DFT results

Formula	Symmetry	Functional	Result
orthorhombic Br2ClCu2Rb	#63	r2SCAN+rVV10	electron mass (along a) 0.35 m_e; electron mass (along b) 0.36 m_e; electron mass (along c) 0.38 m_e
orthorhombic Sb4Sc3Zr	#65	r2SCAN+rVV10	formation energy -1.04 eV/atom
hexagonal AgPdZn6	#187	DFT (r2SCAN)	states at the Fermi level per eV per atom of its element (Pd 4d) 0.18; states at the Fermi level per eV per atom of its element (Ag 4d) 0.041; states at the Fermi level per eV per atom of its element (Zn 3d) 0.006
triclinic CaPS4	#2	r2SCAN+rVV10	elastic constant (C24) 4.5 GPa; elastic constant (C25) -3.0 GPa; elastic constant (C26) -5.4 GPa; elastic constant (C34) 7.6 GPa; elastic constant (C35) 2.0 GPa; elastic constant (C36) -3.7 GPa
monoclinic Fe2Ni8Si	#12	DFT (r2SCAN)	field gradient Vzz (Fe) 1.36 ×10²¹ V/m²; field gradient's asymmetry (Fe) 0.83; field gradient Vzz (Si) -0.45 ×10²¹ V/m²; field gradient's asymmetry (Si) 0.34
orthorhombic Al3Au2HfRhZr2	#38	DFT (r2SCAN)	absorption of a small sphere in water (400 to 700 nm) 15 μm²/μm³; absorption of a small sphere in water (700 to 1350 nm) 5.1 μm²/μm³
orthorhombic CoSc4Se	#62	DFT (r2SCAN)	states at the Fermi level 0.67 per eV per atom
trigonal FeLuO6Po	#163	r2SCAN+U	electrons per atom (filled shells, Lu 5d) 1.1; band centre from the valence band top (filled shells, Lu 5d) -2.94 eV; electrons per atom (filled shells, Lu 4f) 14; band centre from the valence band top (filled shells, Lu 4f) -2.11 eV; electrons per atom (filled shells, Fe 3d) 5.6; band centre from the valence band top (filled shells, Fe 3d) -5.51 eV
monoclinic CoLi4O6Pt	#5	r2SCAN+U	electron density of states mass 1.5 m_e; effective density of conduction states at 300 K 4.6e+19 per cm³; distance to the next conduction band of its spin 0.26 eV; distance to the conduction bottom of the other spin 0.16 eV; hole mass 3.0 m_e; hole density of states mass 2.3 m_e
monoclinic Ca2NbO6Pd	#11	r2SCAN shifted to the HSE06 gap	calculated onset above band gap 0.28 eV; onset of direct absorption at 10 per μm 2.16 eV; direct absorption at 589 nm 5.1 per μm; efficiency of an ideal solar cell 0.5 μm thick by direct absorption 21.6 %
tetragonal Ce4H4N5Th	#82	hybrid DFT (HSE06)	calculated band gap 0.31 eV
tetragonal Ba2InSn7	#115	DFT (r2SCAN)	permittivity at 633 nm (ε1) -0.60; permittivity at 633 nm (ε2) 21
hexagonal RuSiTi	#189	DFT (r2SCAN)	shear modulus 105 GPa; Young's modulus 271 GPa; Poisson ratio 0.29; density 6.91 g/cm³; hydrostatic bulk modulus 212 GPa; universal anisotropy index 0.35
rhombohedral AgMgPdSr	#160	DFT (r2SCAN)	width of hyperbolic range 0.00 eV; mean interband ε2 from 800 to 2500 nm 32
Mg3Ga2Cr12Se24	I-4m2	DFT (r2SCAN)	electron density of states mass 0.21 m_e; effective density of conduction states at 300 K 2.5e+18 per cm³; distance to the next conduction band of its spin 0.65 eV; distance to the conduction bottom of the other spin 0.13 eV; hole mass 4.7 m_e; hole density of states mass 4.2 m_e
monoclinic CoMnRbSe3	#11	DFT (r2SCAN)	net magnetic moment 0.00 μB/atom
orthorhombic ClCs5ORb2	#36	r2SCAN+rVV10	mean Bader basin volume (Cs) 59.4 Å³; mean Bader basin volume (Rb) 129.7 Å³; mean Bader basin volume (O) 23.7 Å³; mean Bader basin volume (Cl) 42.3 Å³
orthorhombic Ag4Ge4Y3	#71	DFT (r2SCAN)	calculated band gap 0.00 eV
orthorhombic CoGeMo	#62	DFT (r2SCAN)	Curie Weiss temperature 121 K
trigonal PSbTiZr	#164	DFT (r2SCAN)	states at the Fermi level 0.30 per eV per atom
BiZnO2Cl	P21/m	hybrid DFT (HSE06)	calculated least direct gap 5.08 eV; calculated band gap with spin-orbit coupling 4.29 eV; calculated least direct gap with spin-orbit coupling 4.63 eV
trigonal C2HfS2Zr3	#156	DFT (r2SCAN)	volume 15.3 Å³/atom
hexagonal GdNi5	#191	DFT (r2SCAN)	electrons per atom (filled shells, Gd 5d) 2.4; band centre from the Fermi level (filled shells, Gd 5d) -2.90 eV; electrons per atom (filled shells, Gd 4f) 7.1; band centre from the Fermi level (filled shells, Gd 4f) -4.73 eV; electrons per atom (filled shells, Ni 3d) 8.8; band centre from the Fermi level (filled shells, Ni 3d) -2.00 eV
monoclinic Ag2CrF8Tl	#10	r2SCAN+U	volume 15.3 Å³/atom
monoclinic F2FeLi3O2	#13	r2SCAN+U shifted to the HSE06 gap	refractive index at long wavelengths 1.74; electronic permittivity 3.03; refractive index at 589 nm 1.78; birefringence at long wavelengths 0.126; birefringence at 589 nm 0.151; Abbe number 24
MgPt9In2	P4/mmm	DFT (r2SCAN)	states at the Fermi level 0.77 per eV per atom
monoclinic Sc5Sn2	#15	DFT (r2SCAN)	volume 23.3 Å³/atom
BeInVF6	P1	r2SCAN+U+rVV10	energy above hull 71 meV/atom; density 3.67 g/cm³
monoclinic ordered LaBr2.5Cl0.5	#6	r2SCAN+rVV10	field gradient Vzz (Cl) -4.92 ×10²¹ V/m²; field gradient's asymmetry (Cl) 0.35; quadrupole coupling size (Cl) 9.71 MHz; highest NQR line (Cl) 4.96 MHz
Sr3Pt2Zn9	Immm	DFT (r2SCAN)	volume 19.6 Å³/atom
orthorhombic AlCdF6Tl	#74	r2SCAN + SOC	valence spin splitting 0.00 meV; valence spin splitting coefficient α 0.00 eV Å; conduction spin splitting 0.00 meV; conduction spin splitting coefficient α 0.00 eV Å
monoclinic Cl4CsO2Re	#14	DFT (r2SCAN)	bulk over shear modulus 2.15; longitudinal sound speed 1.92 km/s; transverse sound speed 1.03 km/s; mean sound speed 1.15 km/s; Debye temperature 115 K; minimum lattice thermal conductivity 0.25 W/(m K)